Simulation summary

At the r²SCAN+rVV10 level, the Mo/o-Hf₀.₅Zr₀.₅O₂/Mo stack in short circuit ((001)-oriented Pca2_1 film, (110)-oriented metal) (8 cation planes thick, ordered alloy, at -2% biaxial strain, bcc Mo strained to fit the film, abrupt single-domain model, polarization counted from cubic fluorite, at the interface that the polarization points toward) (remark: not checked against measurements) shows an areal density of contacts from the film's Hf to the electrode's Mo of 14.5 per nm², a shortest length of contacts from the film's Hf to the electrode's Mo of 2.87 Å and a mean length of contacts from the film's Hf to the electrode's Mo of 3.25 Å.